Simulation summary

Task: estimate the r2SCAN result for H at an interstitial site (H_i) in kagome Fe3Sn2 (space group R-3m) (remark: in a cell of 10 atoms).
Answer: binding energy of one added H atom -0.08 eV and volume that one added H atom takes up 1.0 Å³